compound & space group & case & method & E$_{vac}$ − E$_{CBM}$ [eV] \\
\hline
InZnAsSe & R3m, no. 160 & (11$\bar{2}$0) slab, 4.2 Å film & HSE06 & 3.3 \\